Simulation summary

- the aqueous cleavage of the Si-O bond of Si(OSiH3)(OH)2-OSiH3 (a cluster model of SiO2) by water (helped by NH3), 3 further explicit waters, etchant at 1 mol/L, associative path: ωB97M-V/C-PCM//B3LYP-D4 (remark: this method missed its lab check) Gibbs free energy barrier at 25 °C (largest rise from the reactants or any preceding minimum) 70.3 kJ/mol, log10 of the Eyring rate constant per bond (s⁻¹) at 25 °C and 1 M etchant 0.5
- aqueous Si(OH)3-OSi(OH)F2 + HF + H3O⁺ reaction (Si–O cleavage, SiO2 cluster model), 3 further explicit waters, etchant at 1 mol/L, its parts already together, associative path: ωB97M-V/C-PCM//B3LYP-D4 (remark: this method missed its lab check) Gibbs free energy barrier at 25 °C (largest rise from the reactants or any preceding minimum) 70.0 kJ/mol, log10 of the Eyring rate constant per bond (s⁻¹) at 25 °C and 1 M preassociated etchant 0.5
- aqueous In(OH)F(H2O)-OIn(OH)2(H2O) + HF + H3O⁺ reaction (In–O cleavage, In2O3 cluster model), 3 further explicit waters, etchant at 1 mol/L, its parts already together, an alternative to the lowest path found, a path on which the metal first binds the new group: ωB97M-V/C-PCM//B3LYP-D4 (remark: this method missed its lab check; the metal has fewer neighbors than in many solids, so may react far more easily than its film; the metal may hold too few waters; ωB97M-V's barriers on metals are below measured ones; forms with a further bridge, which can be much lower, were left out) Gibbs free energy barrier at 25 °C (largest rise from the reactants or any preceding minimum) 43.8 kJ/mol
- aqueous cleavage of the Si-H bond of Si(SiH3)(NH2)(OH)-H (a cluster model of silicon with nitrogen) by HF2⁻, 3 further explicit waters, etchant at 1 mol/L, an alternative to the lowest path found, associative path: ωB97M-V/C-PCM//B3LYP-D4 (remark: this method missed its lab check) Gibbs free energy barrier at 25 °C (largest rise from the reactants or any preceding minimum) 70.5 kJ/mol
- reaction of H3PO4 with Si(NH2)3–NHBH2 (model compound for SiBN) that cleaves the Si–N linkage in aqueous solution, 3 further explicit waters, etchant at 1 mol/L, associative path: ωB97M-V/SMD//B3LYP-D4 (remark: this method missed its lab check; probably overstates the barrier, as another protonated group would leave first; ωB97M-V's Si-N barriers are far below those from measured etch rates) Gibbs free energy barrier at 25 °C (largest rise from the reactants or any preceding minimum) 99.4 kJ/mol, log10 of the Eyring rate constant per bond (s⁻¹) at 25 °C and 1 M etchant -4.6, decimal logarithm of the second-order Eyring rate coefficient per bond in dm³ mol⁻¹ s⁻¹ at 25 °C and infinite dilution 7.7
- aqueous-phase rupture of the Si–O linkage in Si(OH)F2-OSi(OH)3, a cluster mimicking SiO2, by HF2⁻ in the presence of NH4⁺, 3 further explicit waters, etchant at 1 mol/L, its parts already together, associative path: LC-ωPBE-D3(BJ)/SMD//B3LYP-D4 (remark: this method missed its lab check) Gibbs free energy barrier at 25 °C (largest rise from the reactants or any preceding minimum) 39.4 kJ/mol, log10 of the Eyring rate constant per bond (s⁻¹) at 25 °C and 1 M preassociated etchant 5.9
- H3PO4-induced splitting of the Si–N bond in a water-solvated silicon nitride cluster (Si(NH2)F2-N(SiH3)2), 3 further explicit waters, etchant at 1 mol/L, associative path: ωB97M-V/SMD//B3LYP-D4 (remark: this method missed its lab check; ωB97M-V's Si-N barriers are far below those from measured etch rates) Gibbs free energy barrier at 25 °C (largest rise from the reactants or any preceding minimum) 37.8 kJ/mol, log10 of the Eyring rate constant per bond (s⁻¹) at 25 °C and 1 M etchant 6.2, decimal logarithm of the second-order Eyring rate coefficient per bond in dm³ mol⁻¹ s⁻¹ at 25 °C and infinite dilution 6.2
- the aqueous cleavage of the Ge-O bond of GeH2(SiH3)-OH (a cluster model of SiGe) by acid hydrolysis with H3O⁺, 3 further explicit waters, etchant at 1 mol/L, associative path: DLPNO-CCSD(T)/CBS//B3LYP-D4 plus ωB97M-V/SMD solvation (remark: this method missed its lab check) Gibbs free energy barrier at 25 °C (largest rise from the reactants or any preceding minimum) 38.1 kJ/mol, log10 of the Eyring rate constant per bond (s⁻¹) at 25 °C and 1 M etchant 6.1